## Cs2ZrCl6 [Fm-3m]
r²SCAN+rVV10 results
net spin moment: 0.0 Bohr magnetons per atom

## BeIn2S4 [I-42m]
r²SCAN results
net spin moment: 0.0 Bohr magnetons per atom